DFT results

[r2SCAN+rVV10] amorphous GeSe, reaction Ge-Ge + H2S → Ge-SH + H-Ge of one molecule with one Ge-Ge bond, at one 2.6 Å bond picked as typical, with the attacked Ge bonded to 3 Se and 1 Ge, and the leaving Ge to 2 Se and 1 Ge at angles of 94° and 103° to the bond, with the molecule beside it, before it reacts (remark: a learned potential made the glass; other bonds change too): distance between the attacked and leaving Ge atoms = 2.60 Å, Ge(attacked)–S(molecule) distance = 3.22 Å, S(molecule)–H(transferred) distance = 1.40 Å, Ge(leaving)–H(transferred) distance = 3.34 Å